1. amorphous Al2O3 with 7.2 OH per 100 Å² of surface, MoOF4 adsorbed on a full inhibitor layer of acetic acid (bound by AcOH + OH* → C2H3O2* + H2O; 5.4 per nm²), less one molecule per cell,, A = 1.11 nm², P = 10 Pa: transition-state theory on r²SCAN+rVV10 (remark: not checked against measurements; a better pose may have been missed; one patch of a glass that a learned potential made; the reference layer relaxed to a lower form; the slab has a lower form; with estimated vibrations) log10 of the equilibrium fractional coverage by the intact molecule, ignoring reactions (400 °C) -6.3
2. otherwise chlorine-terminated Si(001)-2×1 surface, reaction SiH2Br2(g) → SiH2Br* + Br* (dissociative adsorption) at the two atoms of one dimer (bare Si and bare Si), cell area 2.36 nm²: transition-state theory on RPBE//r²SCAN+rVV10 (remark: r2SCAN+rVV10 missed its lab check on barriers) log10 of the rate of crossing the barrier in s⁻¹ (from the gas at 1 Torr, per free site, 600 °C) -0.5, log10 of the rate of crossing the barrier in s⁻¹ (from the gas at 1 Torr, per free site, 800 °C) -0.2, log10 of the rate of crossing the barrier in s⁻¹ (from the gas at 1 Torr, per free site, 1000 °C) 0.0
3. clean TiN(100), ordered monolayer of the thiol C12H26S (R-SH → RS* + ½ H2, R = dodecyl), surface density 4.48 molecules per nm², 2 in each cell: rev-vdW-DF2 number of gauche bonds in the tails 0 per cell, mean number of bonds to the surface 2 per molecule, mean bond length from the molecule's S to the surface's Ti 2.62 Å
4. a-InGaZnO4 at a low density of 5.24 g/cm³, In atom (bonded to 6 O; 3.39 Å from the defect) at an O vacancy holding one H (charge -1; as H on metal; the missing O was bonded to 2 Ga and 1 Zn; nearest metals Ga at 1.4 Å, Ga at 1.4 Å, Zn at 1.9 Å, Ga at 3.8 Å and In at 3.8 Å): HSE06 on r²SCAN geometries (remark: such values missed their lab check, which had only other elements; a learned potential made the glass; metals trap two of the electrons, and in HSE06 such forms are almost never as stable as charge +1) quadrupole coupling C_Q of ¹¹⁵In -134 MHz
5. amorphous gallium-zinc oxide (2:1 Ga:Zn), O atom (bonded to 1 Ga and 2 Zn; to 2 Ga and 2 Zn without the defect; 3.99 Å from the defect) at interstitial H (charge -1; as a hydroxyl; nearest metals Ga at 2.5 Å, Ga at 2.5 Å, Zn at 2.9 Å, Ga at 3.0 Å and Ga at 3.2 Å): HSE06 on r²SCAN geometries (remark: such values missed their lab check; a learned potential made the glass; metals trap two of the electrons, and in HSE06 such forms are almost never as stable as charge +1; includes a lasting rearrangement of the glass) quadrupole coupling C_Q of ¹⁷O 2.12 MHz
6. (2×1)-reconstructed Ge(100) surface with each dimer atom capped by a single Br, etch step (*Ge)2(*GeBr)GeBr + HBr(g) → (*Ge)2GeBr2 + *GeHBr (HBr breaking the Ge-Ge dimer bond), cell area 1.28 nm²: r²SCAN+rVV10 length of the new Ge-Br bond in the product 2.33 Å, length of the new Ge-H bond in the product 1.56 Å
7. HfO2 (hafnia) (#14), baddeleyite cell with a < b < c and monoclinic angle 100°, strained equibiaxially in tension in (010), out-of-plane dimension free to relax: DFT-r2SCAN (remark: past the first instability in r2SCAN) stiffness of the softest long-wavelength acoustic wave (at 5% biaxial strain) -7.1 GPa, stiffness of the softest long-wavelength acoustic wave (at 6% biaxial strain) -115.3 GPa
8. CH3CHCHC adsorbed on the Al/Ir termination of IrAl(110): optB88-vdW//rev-vdW-DF2 (remark: the same calculation in rev-vdW-DF2 missed its lab check) formation energy (against CH4(g) and H2(g)) 3.99 eV
9. bare Ru(0001), reaction CH3O3S* → CH3* + O3S* at a full inhibitor layer of methanesulfonic acid (bound by MeSO3H → CH3SO3* + ½ H2; 5.7 per nm²), 1.57 nm² cell: r²SCAN+rVV10 S-C distance at the transition state (a bond that the reaction breaks) 2.39 Å, lower bound on the transition state's imaginary frequency 420 cm-1, zero-point correction to the activation barrier -0.18 eV
10. isolated Cl⁰–Co⁰ atom pair, lowest-energy electronic state found: scalar-relativistic r²SCAN highest occupied orbital energy (1.1 Å apart) -5.51 eV, highest occupied orbital energy (1.2 Å apart) -5.46 eV, highest occupied orbital energy (1.3 Å apart) -4.85 eV, highest occupied orbital energy (1.4 Å apart) -4.46 eV, highest occupied orbital energy (1.5 Å apart) -4.76 eV, highest occupied orbital energy (1.6 Å apart) -4.73 eV
11. gaseous AlBrI, name: bromoiodoaluminium: binary-encounter-Bethe (BEB) theory on Hartree-Fock orbitals with an ωB97M-V threshold (remark: not checked against measurements) electron-impact ionization rate coefficient (Maxwellian electrons, kT = 2 eV) 6.9e-16 m³/s, electron-impact ionization rate coefficient (Maxwellian electrons, kT = 3 eV) 4.7e-15 m³/s, electron-impact ionization rate coefficient (Maxwellian electrons, kT = 5 eV) 2.6e-14 m³/s, electron-impact ionization rate coefficient (Maxwellian electrons, kT = 10 eV) 1.1e-13 m³/s
12. the gas-phase dissociation GeMe2(NH2)⁺ → GeMe2⁺ + NH2: ωB97M-V//ωB97X-D3(BJ) (remark: not checked against measurements) dissociation energy at 0 K 4.39 eV
13. amorphous Si36N22C28H54 (SiCN:H, [H] = 39 at.%), reaction Si-H + CH3OH → Si-OCH3 + H2 of one molecule with one Si-H bond, at one 1.49 Å bond picked for a low product, with the attacked Si bonded to 1 H, 1 N and 2 C, and the leaving H to 1 Si: PBE0-D3(BJ) on r²SCAN+rVV10 geometries (remark: the same calculation in r2SCAN+rVV10 missed its lab check on reaction energies; the glass is a bond-switching model) reaction energy (from the free gas and the empty glass, with the by-product removed to the gas, negative if favourable) -1.11 eV
14. 4H-silicon carbide, complex formed by an interstitial O atom and an interstitial O atom, 4H polytype, charge 0, Cs symmetry, local vibrational mode: the 3rd highest of 4, mostly of atoms other than the defect's O and O: PBEsol at r²SCAN's lattice (remark: may lie within the host's longitudinal optical band) harmonic wavenumber 965 cm-1
15. amorphous Si3N4 with 4.3 NH2 and 4.3 NH per 100 Å² of surface, reaction [C2H3O2]* + MoO2Br2 → Br* + [C2H3O2]MoO2Br at a full inhibitor layer of acetic acid (bound by AcOH + NH2* → C2H3O2* + NH3; 4.3 per nm²), A = 1.16 nm², P = 10 Pa: transition-state theory on rev-vdW-DF2//r²SCAN+rVV10 (remark: not checked against measurements; from a constrained structure, not a true saddle; its edge-sharing tetrahedra may be unusually reactive; one patch of a glass that a learned potential made; the slab has a lower form; with estimated vibrations) log10 of the rate constant of the reaction from the adsorbed state in s⁻¹ (400 °C) -4.3
16. ZnO (zinc(II) oxide), complex formed by a Ga dopant on a Zn site and a Zn-site vacancy, charge +1, spin 1, about Cs symmetry, nucleus: Ga with 4 O at 1.81 to 1.90 Å, part of the defect, 4.77 Å from the atom with the most spin: DD-PBE0 on HSE06 geometries (remark: the isotropic part lacks core polarization) isotropic ⁶⁹Ga hyperfine coupling a -1.41 MHz, axial ⁶⁹Ga hyperfine coupling b (A∥ = a + 2b) 0.14 MHz
17. gas-phase reaction e + Mo(CO)4(PH3) → PH3⁺ + Mo(CO)4 + 2e: B2GP-PLYP-D3(BJ)//ωB97X-D3(BJ) (remark: not checked against measurements) thermochemical threshold energy at 0 K 11.20 eV
18. interstitial hydrogen near the 4H-SiC(1-100)/SiO2 interface, z = 0.9 Å into a-SiO2 (z = 0 at interface 1), nearest bonded atoms 1 O at q = +1 and 1 O at q = -1: TASK (remark: one site in one model; shallow levels aren't counted; the H stays a proton, with its electrons on the stack's own atoms) stable charge with the Fermi level at the VBM of 4H-SiC 1 e, stable charge with the Fermi level at the CBM of 4H-SiC -1 e
19. gas-phase EI fragmentation pathway TaHF3 + e⁻ → TaF3 + H⁺ + 2e⁻: r²SCAN-D4//ωB97X-D3(BJ) (remark: not checked against measurements) thermochemical threshold energy at 0 K 16.37 eV
20. gas-phase negative ion formation via e⁻ + SOCl → SCl + O⁻: r²SCAN-D4//ωB97X-D3(BJ) (remark: not checked against measurements) thermochemical threshold energy at 0 K 3.54 eV
21. reaction of the OH⁻ anion with InF2(H2O)–OIn(OH)2(H2O) (model compound for In2O3) that cleaves the In–O linkage in water, reactants plus 3 explicit H2O, etchant conc. 1 M, hydrolysis route: ωB97M-V/C-PCM//B3LYP-D4 (remark: this method missed its lab check; the change with temperature is unreliable; the metal has fewer neighbors than in many solids, so may react far more easily than its film; the metal may hold too few waters; ωB97M-V's barriers on metals are below measured ones; forms with a further bridge, which can be much lower, were left out) log10 of the Eyring rate per bond in s⁻¹ (80 °C, 1 mol/L of etchant) 6.0
22. bare Mo(110), reaction MoOCl4 → MoOCl4* (between the inhibitors) at a full inhibitor layer of butanal (bound by butanal → C4H7O* + ½ H2; 5.9 per nm²), less one molecule per cell,, 1.54 nm² cell: optB88-vdW//r²SCAN+rVV10 (remark: not checked against measurements; the top may be a constrained point on the way into the layer) transition-state energy (relative to the separated reactants) -1.07 eV
23. CHOH_ads → COH_ads + H_ads on aluminum-terminated RuAl(100): rev-vdW-DF2 (remark: this method missed its lab check) activation barrier from the adsorbed reactant 1.09 eV
24. amorphous In-Ga-Zn-O (In:Ga:Zn = 10:1:1), In atom (bonded to 5 O at 2.10 to 2.18 Å) (the 3rd highest in coupling of 3 such), defect-free, melt-quenched sample 2: DFT-r2SCAN (remark: such values missed their lab check, which had only other elements; a learned potential made the glass) quadrupole coupling C_Q of ¹¹⁵In 160 MHz, field-gradient asymmetry η 0.40